Compound & Space group & Case & Theory & Longest I–neighbour distance in the first coordination sphere [Å] & Change in cell volume [%] \\
\hline
InI & Cmcm & at 2 GPa & DFT (PBEsol) & 3.310 & -7.349 \\